DFT results

We ran RPBE//rev-vdW-DF2 on the reaction MoO2(acac)2* + O* → MoO2(CH3C(O)CHC(CH2)O)(acac)* + OH* on Mo(321) (acac: acetylacetonate) (remark: this method puts whole depositions too far uphill) and found that its energy of reaction with all species adsorbed separately is -0.04 eV.